Calculated properties

Within r²SCAN+rVV10, Pt(111) (Fm-3m)/MgO2H2(0001) (P-3m1) is found to have a shortest nearest-neighbour distance across the interface of 2.28 Å and an interface dipole of 1.30 eV. FeCo(110) (Pm-3m)/Li2O(111) (Fm-3m) was studied in r²SCAN+rVV10, where its shortest nearest-neighbour distance across the interface equals 2.59 Å and its interface dipole equals 2.05 eV. YCu5(10-10) (P6/mmm)/ZnS(110) (F-43m) was studied in r²SCAN+rVV10, where its shortest nearest-neighbour distance across the interface equals 2.35 Å and its interface dipole equals -1.02 eV. Nb2B3(010) (Cmcm)/CdCl2(0001) (R-3m) was studied in r²SCAN+rVV10, where its shortest nearest-neighbour distance across the interface equals 2.54 Å and its interface dipole equals -0.519 eV. Within r²SCAN+rVV10, Fd-3m TiW(110) [bcc (110)] on Fm-3m CdF2(110), fit 3 is found to have a shortest nearest-neighbour distance across the interface of 2.01 Å and an interface dipole of 0.819 eV. Within r²SCAN+rVV10, Au(100) (Fm-3m)/LaOCl(001) (P4/nmm), fit 2 is found to have a shortest nearest-neighbour distance across the interface of 2.80 Å and an interface dipole of 0.574 eV. Within r²SCAN+rVV10, Ir(111) (Fm-3m)/SiO2(01-11) (P3_221), fit 2 is found to have a shortest nearest-neighbour distance across the interface of 1.96 Å and an interface dipole of -0.0922 eV. Pm-3m LaZn(100) on Pnma SrGd2O4(001) was studied in r²SCAN+rVV10, where its shortest nearest-neighbour distance across the interface equals 1.96 Å and its interface dipole equals 1.99 eV. V3Si(100) (Pm-3n)/CaO(100) (Fm-3m) was studied in r²SCAN+rVV10, where its shortest nearest-neighbour distance across the interface equals 1.94 Å and its interface dipole equals 2.34 eV. YZn(100) (Pm-3m)/ZrGeO4(001) (I4_1/a) was studied in r²SCAN+rVV10, where its shortest nearest-neighbour distance across the interface equals 2.31 Å and its interface dipole equals -0.521 eV. Within r²SCAN+rVV10, P4mm BaTiO3(100) on P21/c Ba2TiO4(001) is found to have a shortest nearest-neighbour distance across the interface of 1.87 Å. Ni3C(01-12) (R-3c)/Li3As(0001) (P6_3/mmc) was studied in r²SCAN+rVV10, where its shortest nearest-neighbour distance across the interface equals 2.26 Å and its interface dipole equals 2.61 eV. LaOBr(001) (P4/nmm)/Cu2O(110) (Pn-3m) was studied in r²SCAN+rVV10, where its shortest nearest-neighbour distance across the interface equals 2.37 Å and its interface dipole equals -1.04 eV. Ru(10-10) (P6_3/mmc)/BiOCl(001) (P4/nmm) was studied in r²SCAN+rVV10, where its shortest nearest-neighbour distance across the interface equals 2.39 Å and its interface dipole equals 0.215 eV. Within r²SCAN+rVV10, Ag(100) (Fm-3m)/SnF4(001) (I4/mmm), fit 2 is found to have a shortest nearest-neighbour distance across the interface of 2.28 Å and an interface dipole of -2.71 eV. Within r²SCAN+rVV10, Fm-3m Ir(111) on R-3c IrF3(01-12) is found to have a shortest nearest-neighbour distance across the interface of 2.03 Å and an interface dipole of -1.81 eV. HfIr3(111) (Pm-3m)/AlN(11-20) (P6_3mc) was studied in r²SCAN+rVV10, where its shortest nearest-neighbour distance across the interface equals 2.14 Å and its interface dipole equals 0.658 eV. ScSe(100) (Fm-3m)/NiO(100) (Fm-3m) was studied in r²SCAN+rVV10, where its shortest nearest-neighbour distance across the interface equals 2.90 Å and its interface dipole equals -0.351 eV. P-3m1 NiTe2(0001) on Pnma MoO3(100) was studied in r²SCAN+rVV10, where its shortest nearest-neighbour distance across the interface equals 3.03 Å and its interface dipole equals -2.00 eV. Within r²SCAN+rVV10, NiTe2(0001) (P-3m1)/ZnO(0001)A (P6_3mc) is found to have a shortest nearest-neighbour distance across the interface of 1.98 Å and an interface dipole of -0.342 eV. Within r²SCAN+rVV10, C2/m Ni3Sn4(001) on Cmce FeSi2(110) is found to have a shortest nearest-neighbour distance across the interface of 2.22 Å and an interface dipole of -0.356 eV. Within r²SCAN+rVV10, CuSe2(101) (Pnnm)/LaSF(001) (P4/nmm) is found to have a shortest nearest-neighbour distance across the interface of 2.26 Å and an interface dipole of 0.518 eV. PdTe2(0001) (P-3m1)/SnF4(001) (I4/mmm) was studied in r²SCAN+rVV10, where its shortest nearest-neighbour distance across the interface equals 2.87 Å and its interface dipole equals -2.14 eV. Within r²SCAN+rVV10, Mo3B2(201) (P4/mbm)/B6P(10-11) (R-3m) is found to have a shortest nearest-neighbour distance across the interface of 1.90 Å and an interface dipole of -0.666 eV. Within r²SCAN+rVV10, NbSb2(20-1) (C2/m)/ZnS(110) (F-43m) is found to have a shortest nearest-neighbour distance across the interface of 2.63 Å and an interface dipole of -0.309 eV. Within r²SCAN+rVV10, TiAl(001) (P4/mmm)/In2O3(110) (Ia-3) is found to have a shortest nearest-neighbour distance across the interface of 1.87 Å and an interface dipole of 0.535 eV. YSi2(001) (I4_1/amd)/InGaAs2(100) (P-4m2) [zincblende (110)] was studied in r²SCAN+rVV10, where its shortest nearest-neighbour distance across the interface equals 2.38 Å and its interface dipole equals -0.232 eV. In(101) (I4/mmm)/ZnO(0001)A (P6_3mc) was studied in r²SCAN+rVV10, where its shortest nearest-neighbour distance across the interface equals 2.17 Å and its interface dipole equals 0.454 eV. Within r²SCAN+rVV10, Ta4N5(001) (I4/m)/AlN(10-10) (P6_3mc) is found to have a shortest nearest-neighbour distance across the interface of 1.89 Å and an interface dipole of -0.542 eV. NiAl(110) (Pm-3m)/BeS(110) (F-43m) was studied in r²SCAN+rVV10, where its shortest nearest-neighbour distance across the interface equals 2.30 Å and its interface dipole equals 0.361 eV. Pt(110) (Fm-3m)/BeTe(110) (F-43m) was studied in r²SCAN+rVV10, where its shortest nearest-neighbour distance across the interface equals 2.31 Å and its interface dipole equals 0.536 eV. Within r²SCAN+rVV10, NiB(010) (Cmcm)/ZnF2(110) (P4_2/mnm) is found to have a shortest nearest-neighbour distance across the interface of 2.07 Å and an interface dipole of -0.143 eV.